Computed values

When the (100) surface plane of molybdenum cobalt phosphide (MoCoP) (Pnma) (8.6-Å-thick slab) is calculated with GGA-PBEsol, the work function Φ is 4.96 eV.
We ran GGA-PBEsol on C49-TiSi$_2$ and found that its density of states within about 0.4 eV of the Fermi energy is 0.285 states/eV per atom.
When neutral Si on the Mo site in molybdenum silicide (MoSi) (P4/nmm) (supercell size: 32 atoms, chemical potential limit: Mo-rich) is calculated with r²SCAN, the defect formation energy is 3.14 eV.
We ran MACE-MPA-0+D3(BJ) (machine-learned potential) on cesium thallium oxide (CsTlO$_2$) (R$\bar{3}$m) and found that its minimum optical phonon frequency ω$_{min}$ at the Γ point (imaginary modes negative) is 53.39 cm⁻¹.